First-principles data

N on O's site with added F near the interface of amorphous SiO2 on amorphous InGaZnO4 (model 2) (1.5 Å into the amorphous InGaZnO4 from interface 1) was studied in TASK (remark: one site in one model; the glass itself may hold the carrier; the defect moves or rebonds away from this site; includes a wider rearrangement of the stack; an unsure charge correction; its depth differs with its charge; the same calculation in HSE06 missed its lab check), where its transition level above valence band of amorphous InGaZnO4 (+4/+3) equals 0.92 eV and its transition level above valence band of amorphous InGaZnO4 (+3/0) equals 0.97 eV.